First-principles data

MnSeF (space group P3m1) / r2SCAN+rVV10 / cell parameter a 3.376 Å / length of lattice vector c 5.303 Å / ρ 4.850 g/cm³ / average nearest-neighbour interatomic distance 2.275 Å
TlCuS (space group P4/nmm) / hybrid DFT (HSE06) / calculated band-gap energy 0.65 eV
Sr2PdSe (space group R-3m) / LDA+SOC / reciprocal of the direction-averaged inverse hole effective mass 0.245 m_0
KTl3F4 (space group Pm) / MS0 / cell volume per atom 21.3 Å³/atom
ordered In0.6Al0.4As (space group Imm2), in the unit cell of In3Al2P5 / sX-LDA / calculated band-gap energy 1.57 eV
KLiZrF6 (space group P312) / hybrid DFT (HSE06) / calculated lowest direct band-gap energy E_dir 9.455 eV
MoPt3 (space group Pmmn), biaxially strained by -0.8% in the (100) plane / DFT (r2SCAN) / cell parameter a 4.598 Å / b lattice parameter 5.437 Å / length of lattice vector c 4.816 Å / ρ 18.79 g/cm³ / average nearest-neighbour interatomic distance 2.714 Å / shortest center-to-vertex distance in the Pt coordination polyhedron 2.712 Å
Ta5V (space group P4/mmm), -3% uniaxial strain along [110] / PET-OMat-S (machine-learned potential) (remark: without LO-TO splitting) / maximum zone-center phonon frequency (no LO-TO splitting) 198 cm⁻¹
ordered Cd0.25Zn0.75Te (space group Pmm2) / DFT (PBEsol) / cell volume per atom 29.4 Å³/atom
SrMg5As4 (space group P-3m1), in the unit cell of SrMg5P4 / DFT (r2SCAN) / average nearest-neighbour interatomic distance 2.650 Å / avg. 1NN shell distance (As site) 2.666 Å
SrY2P (space group R-3m) / hybrid DFT (HSE06) (remark: doubtful: it includes the strain energy of another functional's geometry) / E_form -0.82 eV per atom
BeHg2Zn2S5 (space group R3m) / DFT (r2SCAN) (remark: without LO-TO splitting) / maximum zone-center phonon frequency (no LO-TO splitting) 612 cm⁻¹